Calculated properties

Within r2SCAN+rVV10, Tl2BiSbS4 in Imma is found to have a Tl-6s N(EF) per eV per Tl atom of 0.003, a Tl-6p N(EF) per eV per Tl atom of 0.004, a Bi-6s N(EF) per eV per Bi atom of 0.00, a Bi-6p N(EF) per eV per Bi atom of 0.007, a Sb-5s N(EF) per eV per Sb atom of 0.004 and a Sb-5p N(EF) per eV per Sb atom of 0.009.